Simulation summary

When Bi substituting for Sn in SnPtSe4 [P-3m1] (1 in 4) is calculated with rVV10, the substitutional energy is 0.55 eV.
We ran DFT (LDA) on the (010) surface of TiNbO4 [Cmmm] (13.4 Å film) and found that its surface energy γ is 0.75 J m-2.
We ran DFT (PBE) on neutral V_Si in ordered Ge0.75Si0.25O2 [P2/m] (48-atom cell) and found that its mean outward displacement of first-shell atoms from the defect site is 0.167 Å and its largest displacement magnitude among host-lattice atoms is 0.247 Å.
When the (110) facet of CuSn4 [Ccce] (5.7 Å film) is calculated with PET-OMat-S (machine-learned potential), the surface energy γ is 0.34 J m-2.
When MoCSi [I4mm] is calculated with DFT (r2SCAN), the a-axis lattice constant is 2.955 Å and the unit-cell parameter c is 8.622 Å.
When a neutral Zr vacancy in HfZr [P-6m2] (36-atom cell) is calculated with DFT (PBE), the mean outward displacement of first-shell atoms from the defect site is -0.020 Å and the largest displacement magnitude among host-lattice atoms is 0.043 Å.
We ran PET-OMat-S (machine-learned potential) on neutral V_Tl (next to 1 Al, 9 Mg and 2 Tl) in Mg17Tl6Al6 [C2] (29-atom cell, from the pure elements) and found that its E_f is 0.09 eV.
When Hf2ZrSSe5 [Cm] is calculated with r²SCAN+D3(BJ) (remark: doubtful), the average electron effective mass is 0.54 m0.